Calculations on the reaction Ru(cymene)(tmm)* → Ru(tmm)* + cymene* on Ru(0001) precovered with 7.5 O per nm² (1.59 nm² cell, cymene: p-cymene, tmm: trimethylenemethane) with optB88-vdW//rev-vdW-DF2 (remark: the same calculation in rev-vdW-DF2 missed its lab check on clean surfaces' barriers; the path may rise further; only an estimate, as no saddle converged) yield an activation barrier relative to the adsorbed reactant of 1.63 eV. With optB88-vdW//rev-vdW-DF2, we obtain for dissociation of adsorbed BH2OC(CH3)(CHC(CH3)(O)) into acac* and BH2* on Rh(100) (acac: acetylacetonate) (remark: the same calculation in rev-vdW-DF2 missed its lab check; a lower, chelated state may have been missed; further bonds break past the saddle) an activation barrier relative to the adsorbed reactant of 0.84 eV.